Simulation summary

WBr2 adspecies on the Si termination of tetragonal WSi2(112) was studied in rev-vdW-DF2, where its shortest W–Si bond length between adsorbate and surface equals 2.48 Å, its shortest W_ads–W_surf distance equals 3.20 Å, its shortest Br–Si bond length between adsorbate and surface equals 2.40 Å and its maximum W-Br bond length within the adsorbate equals 2.76 Å.